[LDA] ScMo (Pm-3m): spin-fluctuation contribution μs to the electron-electron repulsion = 0.88
[LDA] HoMgGe (P-62m): spin-fluctuation contribution μs to the electron-electron repulsion = 0.47